Crystal & System & Theory & Remark & C_Q(¹¹⁵In) [MHz] & η$_{Q}$ \\
\hline
InGaZnO$_{4}$ in the amorphous phase & In atom (bonded to 6 O; 3.39 Å from the defect) at an O vacancy holding one H (charge +1; as H on metal; the missing O was bonded to 2 Ga and 1 Zn; nearest metals Ga at 1.8 Å, Zn at 2.0 Å, Ga at 2.8 Å, In at 2.9 Å and In at 3.4 Å) & DFT-r2SCAN & such values missed their lab check, which had only other elements; a learned potential made the glass; includes a lasting rearrangement of the glass & -331 & 0.79 \\